DFT results

- orthorhombic Y2GeNbN5 (Cmc21): r2SCAN shifted to the HSE06 gap na(589 nm) 3.37, refractive index at 589 nm for light polarized along b 3.11, refractive index nc at 589 nm 3.11
- tetragonal KBaHI2 (P4/nmm): r2SCAN+rVV10 shifted to the HSE06 gap real part of the refractive index at 589 nm with the electric field perpendicular to c 1.95, refractive index nc at 589 nm 1.94
- RbZrS2F (P21/m): r2SCAN+rVV10 shifted to the HSE06 gap principal refractive index at 589 nm (axis close to the bc-plane normal) 2.03, refractive index n for 589 nm light polarised at 8° to the c axis 2.29, refractive index at 589 nm for light polarized along b 2.64
- monoclinic Cu2ZnSiSe2S2 (C2): r2SCAN shifted to the HSE06 gap refractive index n for 589 nm light polarised at 23° to the c axis 2.82, refractive index at 589 nm for light polarized along b 2.84, refractive index for 589 nm light polarised at an angle of 49° to the a-axis 2.91